Computed values

AlRh9V2 (#123), neutral rhodium-on-vanadium antisite defect (Rh_V), 48-atom simulation cell
functional: HSE06 hybrid DFT
density of states within about 0.4 eV of the Fermi level: 0.550 states/eV per atom

Hf2MnRh (#123)
functional: WC
density of states within about 0.4 eV of the Fermi level: 0.484 states/eV per atom

CoO2Zn (#7), neutral cobalt-on-zinc antisite defect (CoZn), 32-atom simulation cell
functional: DFT (PBEsol)
mean outward shift of the defect site's first shell of neighbours: -0.022 Å
largest shift of a host atom: 0.057 Å

Hf5N7Zr2 (#139)
functional: HSE06 hybrid DFT
formation energy: -1.79 eV per atom

CaLaPt4Sn2 (#187), substitutional lead impurity at the tin site (PbSn), 1 out of 8
functional: HISS
density of states within about 0.4 eV of the Fermi level: 0.398 states/eV per atom

TiNb2CN2 (I4/mmm)
functional: PBEsol+DMFT
largest lasting moment of a d shell in the paramagnet: 0.093 μB
largest instantaneous moment of a d shell: 1.609 μB
mass enhancement of the quasiparticles: 1.107

Nb6S8Sn (#147), substitutional iodine impurity at the sulfur site (IS) (6-fold site), 1 out of 16
functional: optB86b-vdW
density of states within about 0.4 eV of the Fermi level: 0.345 states/eV per atom

Ag2GeS4Sr (#23)
functional: DFT (PBEsol)
formation energy: -0.77 eV per atom

Mg3PdZn, (110) film, about 9 Å thick (on the ordered crystal's own axes)
functional: DFT-LDA
density of states within about 0.2 eV of the Fermi level: 0.392 states/eV per atom

Al4GaInN2P4 (#8)
functional: MACE-MPA-0 (machine-learned potential)
longitudinal speed of sound in a polycrystal: 6.786 km/s
transverse speed of sound in a polycrystal: 3.590 km/s
elastic Debye temperature: 458.0 K

CsK3Mg2Pb2 (#6)
functional: PET-OMat-S (machine-learned potential)
formation energy: -0.13 eV per atom

CGaTa2 MAX phase (#194)
functional: HSE06 hybrid DFT
density of states within about 0.4 eV of the Fermi level: 0.279 states/eV per atom

Pt3Rh (#139), (1 0 0) slab, slab thickness = 5.8 Å
functional: HSE12s
work function: 5.61 eV

PdSiZr (#189), (10-10) slab, slab thickness = 22.8 Å
functional: DFT (PBEsol)
density of states within about 0.2 eV of the Fermi level: 0.528 states/eV per atom

Ir3Ru (#139), substitutional palladium impurity at the ruthenium site (PdRu), 1 out of 8
functional: r2SCAN meta-GGA
lattice constant a: 3.831 Å
lattice constant c: 7.661 Å
mean distance from the doped site to its 12 nearest neighbours: 2.738 Å
change in volume per atom: 0.278 %

VW5N6 (P-6m2), neutral N vacancy (site 1 of 3), 48-atom cell
functional: DFT (PBEsol)
density of states within about 0.4 eV of the Fermi level: 0.436 states/eV per atom